Computed values

LaY14In [Amm2]; r2SCAN meta-GGA; nearest-neighbour bond length d(Y–In): 3.30 Å; nearest-neighbour bond length d(La–Y): 3.40 Å; d_NN(Y–Y): 3.40 Å
orthorhombic Fe₆IrNi [No. 65]; r2SCAN meta-GGA; d_NN(Fe–Fe): 2.49 Å; nearest-neighbour bond length d(Fe–Ni): 2.49 Å; nearest-neighbour bond length d(Fe–Ir): 2.52 Å
triclinic Hf₂N₂O [No. 1]; r2SCAN meta-GGA; nearest-neighbour bond length d(Hf–N): 2.07 Å; nearest-neighbour bond length d(Hf–O): 2.12 Å
orthorhombic AgAsCdO₄ [No. 43]; r2SCAN meta-GGA; nearest-neighbour bond length d(As–O): 1.69 Å; nearest-neighbour bond length d(Cd–O): 2.24 Å; nearest-neighbour bond length d(Ag–O): 2.33 Å
trigonal C₂HfTa₃ [No. 164]; r2SCAN meta-GGA; nearest-neighbour bond length d(Ta–C): 2.19 Å; nearest-neighbour bond length d(Hf–C): 2.27 Å
cubic Ca₁₂GaNi₆ [No. 204]; r2SCAN meta-GGA; d_NN(Ni–Ni): 2.24 Å; nearest-neighbour bond length d(Ca–Ni): 2.84 Å; nearest-neighbour bond length d(Ca–Ga): 3.57 Å
tetragonal Cu₄Zn₅ [No. 139]; r2SCAN meta-GGA; d_NN(Cu–Cu): 2.54 Å; nearest-neighbour bond length d(Cu–Zn): 2.55 Å
tetragonal In₂PdPt [No. 123]; r2SCAN meta-GGA; nearest-neighbour bond length d(Pd–In): 2.84 Å; nearest-neighbour bond length d(Pt–In): 2.84 Å
Cs2CuFeBr6 [I4/mmm]; r²SCAN+U+rVV10; nearest-neighbour bond length d(Cu–Br): 2.48 Å; nearest-neighbour bond length d(Fe–Br): 2.57 Å; nearest-neighbour bond length d(Cs–Br): 3.70 Å
cubic Hf₂ReRh [No. 225]; r2SCAN meta-GGA; nearest-neighbour bond length d(Hf–Re): 2.82 Å; nearest-neighbour bond length d(Hf–Rh): 2.82 Å
BiHgF5 [C2/c]; r2SCAN meta-GGA; nearest-neighbour bond length d(Bi–F): 2.21 Å; nearest-neighbour bond length d(Hg–F): 2.23 Å
monoclinic O₁₃Ti₁₀ [No. 12]; r²SCAN+U; nearest-neighbour bond length d(Ti–O): 2.02 Å
Cu13Ge3WS16 [P-43n]; r2SCAN meta-GGA; nearest-neighbour bond length d(Cu–S): 2.25 Å; nearest-neighbour bond length d(Ge–S): 2.25 Å; nearest-neighbour bond length d(W–S): 2.26 Å
hexagonal Al₃Th [No. 194]; r2SCAN meta-GGA; d_NN(Al–Al): 2.73 Å; nearest-neighbour bond length d(Th–Al): 3.18 Å
orthorhombic GaTa₅ [No. 65]; r2SCAN meta-GGA; d_NN(Ta–Ta): 2.79 Å; nearest-neighbour bond length d(Ta–Ga): 2.83 Å
orthorhombic Cu₃FeHf₄ [No. 47]; r2SCAN meta-GGA; nearest-neighbour bond length d(Hf–Fe): 2.71 Å; nearest-neighbour bond length d(Hf–Cu): 2.77 Å
tetragonal NdRbSe₄ [No. 125]; r²SCAN+rVV10; d_NN(Se–Se): 2.40 Å; nearest-neighbour bond length d(Nd–Se): 3.06 Å; nearest-neighbour bond length d(Rb–Se): 3.53 Å
hexagonal GeHf₅Sn₃ [No. 193]; r2SCAN meta-GGA; nearest-neighbour bond length d(Hf–Ge): 2.70 Å; d_NN(Hf–Hf): 2.91 Å; nearest-neighbour bond length d(Hf–Sn): 2.94 Å
tetragonal Al₄Cu₅ [No. 139]; r2SCAN meta-GGA; nearest-neighbour bond length d(Cu–Al): 2.51 Å
orthorhombic GeIrNb [No. 62]; r2SCAN meta-GGA; nearest-neighbour bond length d(Ir–Ge): 2.45 Å; nearest-neighbour bond length d(Nb–Ge): 2.70 Å
Sc5PtIn4 [P4/mmm]; r2SCAN meta-GGA; nearest-neighbour bond length d(Sc–Pt): 2.82 Å; nearest-neighbour bond length d(Sc–In): 3.13 Å
K4Pb3O8 [R-3m]; r2SCAN meta-GGA; nearest-neighbour bond length d(Pb–O): 2.21 Å; nearest-neighbour bond length d(K–O): 2.50 Å
rhombohedral Ce₃La₄N₈Nd [No. 166]; r2SCAN meta-GGA; nearest-neighbour bond length d(Ce–N): 2.53 Å; nearest-neighbour bond length d(Nd–N): 2.57 Å; nearest-neighbour bond length d(La–N): 2.61 Å
hexagonal HIPbSe [No. 186]; r²SCAN+rVV10; nearest-neighbour bond length d(H–Se): 1.47 Å; nearest-neighbour bond length d(Pb–Se): 3.00 Å; nearest-neighbour bond length d(H–I): 3.22 Å
monoclinic CeCsCuI₆ [No. 5]; r²SCAN+rVV10; nearest-neighbour bond length d(Cu–I): 2.55 Å; nearest-neighbour bond length d(Ce–I): 3.00 Å; nearest-neighbour bond length d(Cs–I): 3.72 Å
cubic Al₄HfSc [No. 216]; r2SCAN meta-GGA; d_NN(Al–Al): 2.64 Å; nearest-neighbour bond length d(Hf–Al): 3.10 Å; nearest-neighbour bond length d(Sc–Al): 3.10 Å
orthorhombic BFeMo [No. 51]; r2SCAN meta-GGA; d_NN(B–B): 1.89 Å; nearest-neighbour bond length d(Fe–B): 2.14 Å; nearest-neighbour bond length d(Mo–B): 2.32 Å
orthorhombic Cu₂MoNi₄ [No. 65]; r2SCAN meta-GGA; d_NN(Cu–Cu): 2.32 Å; nearest-neighbour bond length d(Ni–Cu): 2.35 Å; nearest-neighbour bond length d(Mo–Ni): 2.50 Å
orthorhombic CdCsNdTe₃ [No. 63]; r²SCAN+rVV10; nearest-neighbour bond length d(Cd–Te): 2.80 Å; nearest-neighbour bond length d(Nd–Te): 3.19 Å; nearest-neighbour bond length d(Cs–Te): 3.81 Å
CuZn6Ga2 [Immm]; r2SCAN meta-GGA; nearest-neighbour bond length d(Cu–Zn): 2.43 Å; nearest-neighbour bond length d(Zn–Ga): 2.56 Å
rhombohedral Ga₃RuSc₂ [No. 166]; r2SCAN meta-GGA; nearest-neighbour bond length d(Ru–Ga): 2.60 Å; nearest-neighbour bond length d(Sc–Ga): 3.01 Å
tetragonal Cu₃MgPd₄ [No. 123]; r2SCAN meta-GGA; nearest-neighbour bond length d(Pd–Cu): 2.59 Å; nearest-neighbour bond length d(Mg–Pd): 2.63 Å